Simulation summary

formula; symmetry; case; theory; result
YScAl₂O₆; Pmn2₁, no. 31; -; hybrid DFT (HSE06); "calculated least direct gap 6.81 eV; calculated band gap with spin-orbit coupling 6.70 eV"
CaLuYO₄; Pnma, no. 62; -; DFT (r2SCAN); volume 13.5 Å³/atom
BiNi₂ScO₆; R3, no. 146; -; hybrid DFT (HSE06); calculated band gap 2.32 eV
Ba₃Zn₂(BO₃)₃F; Pnma, no. 62; (100)-oriented surface; DFT (r2SCAN); surface energy 0.66 J/m2
CaB₃N; P2₁/c, no. 14; -; DFT (r2SCAN); net magnetic moment 0.00 μB/atom
ordered Sn₀.₅Ge₀.₅Te; R3m, no. 160; -; r2SCAN+rVV10; "density 6.25 g/cm³; energy above competing phases 29 meV/atom; cohesive energy 3.26 eV/atom"
KLaAu₂Sb₂; P6₃/mmc, no. 194; (0001)-oriented surface; DFT (r2SCAN); surface energy 0.35 J/m2
SnSiO4; Cmcm; (111) surface; DFT (PBEsol); surface energy 1.16 J/m2